DFT results

r2SCAN+D3(BJ) predicts that CdI2-type hafnium disulfide (pressurized to 1 GPa) has a dilatation ΔV/V of -2.784 %. HSE06 predicts that Tl3AsSe3 in R3m (at 1 GPa) has a dilatation ΔV/V of -5.632 %. r2SCAN gives Ca3Ga2O6 in I4/mmm (pressurized to 9 GPa) a dilatation ΔV/V of -5.526 %. PBEsol predicts that ordered AlP0.5Sb0.5 in R3m (pressurized to 1 GPa) has a dilatation ΔV/V of -1.454 %. r2SCAN+D3(BJ) predicts that ZrSe2 (zirconium diselenide) in R-3m (pressurized to 2 GPa) has a dilatation ΔV/V of -5.346 %. HSE06+D3 gives Sn2SiS2Se4 in P3m1 (pressurized to 2 GPa) a dilatation ΔV/V of -6.958 %. r2SCAN gives GeSiC2 in R3m (at 20 GPa) a dilatation ΔV/V of -8.557 %. r2SCAN predicts that ZrTiNi2Ge4 in P4mm (at 5 GPa) has a dilatation ΔV/V of -3.495 %. HSE06+D3 predicts that BBr3 (boron tribromide) in P63/m (pressurized to 3 GPa) has a dilatation ΔV/V of -26.14 %. r2SCAN predicts that Si3Ge2Sn in I-4m2 (pressurized to 1 GPa) has a dilatation ΔV/V of -1.256 %. HSE06 predicts that 4H-zinc sulfide (pressurized to 2.5 GPa) (remark: doubtful: the cell may not be fully relaxed) has a dilatation ΔV/V of -3.388 %. r2SCAN+rVV10 predicts that GeBi2Se4 in R-3m (pressurized to 1.5 GPa) has a dilatation ΔV/V of -3.461 %. HSE06 gives AgInTe2 (silver indium telluride) in I-42d (pressurized to 1 GPa) a dilatation ΔV/V of -2.333 %. r2SCAN+D3(BJ) gives ZrVBr6 in P-31m (pressurized to 3 GPa) a dilatation ΔV/V of -12.78 %. r2SCAN+D3(BJ) gives ordered AuBr0.5I0.5 in P-421m (pressurized to 1 GPa) a dilatation ΔV/V of -4.476 %. r2SCAN predicts that Cs5CuO2Te in P4/mmm (pressurized to 1 GPa) has a dilatation ΔV/V of -4.462 %. r2SCAN+D3(BJ) predicts that Pt5Se6Te4 in P3m1 (at 1 GPa) has a dilatation ΔV/V of -1.889 %. HSE06 predicts that ordered Mg0.4Cd0.4Hg0.2Te in R3m (pressurized to 3 GPa) has a dilatation ΔV/V of -6.474 %. r2SCAN predicts that RbKMgH4 in I4mm (pressurized to 5 GPa) has a dilatation ΔV/V of -14.71 %. HSE06 predicts that In3Al3Sb2As4 in P3m1 (at 2 GPa) has a dilatation ΔV/V of -3.080 %. r2SCAN predicts that VIr2Zn in P4/mmm (pressurized to 8 GPa) has a dilatation ΔV/V of -2.990 %. r2SCAN predicts that ordered MgS0.5Se0.5 in R-3m (pressurized to 2.5 GPa) has a dilatation ΔV/V of -3.134 %. r2SCAN gives Na2TlPSe4 in I-42m (pressurized to 2 GPa) a dilatation ΔV/V of -7.423 %. r2SCAN predicts that In2Ga2N3Sb in R3m (at 4 GPa) has a dilatation ΔV/V of -2.686 %.